Calculated properties

Within binary-encounter-Bethe (BEB) theory on Hartree-Fock orbitals with an ωB97M-V threshold, gaseous SiMeI3 (name: triiodo(methyl)silane) (remark: not checked against measurements) is found to have a peak value of the total electron ionisation cross-section Q_ion of 20.8 Å² and an electron impact energy at maximum σ_ion of 57 eV.